(101) surface of α-cristobalite SiO2 with a single-silanol density of 4.9 nm⁻², etch step (*NH)2(*O)SiF + HF(g) + H2O(g) → (*NH)2SiF2 + *OH + H2O(g) (HF breaking the Si-O back bond, with H2O as the proton's relay; NH in place of two of the site's O neighbours), 1.63 nm² cell
functional: HSE06-D3(BJ)//r²SCAN+rVV10 with a ωB97M-V cluster correction
remark: not checked against measurements
energy of co-adsorption of both molecules prior to reaction (exothermic negative): -1.17 eV
energy of reaction for infinitely separated reactants and products: -0.01 eV
final-state energy relative to the separated reactants (products still adsorbed): -0.71 eV
energy required to desorb the volatile reaction product: 0.70 eV

β-phase Si3N4 (0001) surface functionalized with NH2 at 6.0 groups/nm² and NH at 6.0 groups/nm², etch step (*N)2(*NH)SiH + HF(g) + H2O(g) → (*N)2SiHF···*NH2 + H2O(g) (HF adding across the Si-N back bond (to *NH), with H2O as the proton's relay), 1.50 nm² cell
functional: rev-vdW-DF2//r²SCAN+rVV10
remark: not checked against measurements
energy of co-adsorption of both molecules prior to reaction (exothermic negative): -1.33 eV